Calculations on a substitutional N impurity at the O site (N_O) in Sr2ScGaO5 [Ima2, #46] (site 4b at 0.25 0.66 0.34) with DD-RSH-CAM yield a (0/1-) CTL above the VBM of 2.81 eV and a (0/1-) CTL below the CBM of 3.19 eV.